Calculated properties

[rVV10] trigonal InSnSe3 (No. 162), freestanding sheet, 2-layer: ionization potential = 5.7 eV
[HISS] orthorhombic GaO (No. 71), (010) facet, 6.0 Å slab: ionization potential = 6.2 eV
[optB88-vdW] tetragonal Rb2CaCl2I2 (No. 139), (100) facet, 8.0 Å slab: ionization potential = 5.2 eV
[PBEsol] LaCu2F6 (C2/m), (010) surface, 6.1 Å film: ionization potential = 5.5 eV
[TASK] tetragonal Rb2MgCl2Br2 (No. 139), (100) facet, 7.5 Å slab: ionization potential = 5.9 eV
[HISS] TlCdBr3 (Pnma), (010) surface, 8.2 Å film (remark: doubtful: a label or description may not fit the structure that was computed): ionization potential = 7.5 eV
[HSE12] Cs2MoOF5, (100)-cut slab, ~10 Å thick ({110} of the parent cubic lattice): ionization potential = 6.6 eV
[r2SCAN] MgZnO2 (Pmma), (100) surface, 10.6 Å film: ionization potential = 5.3 eV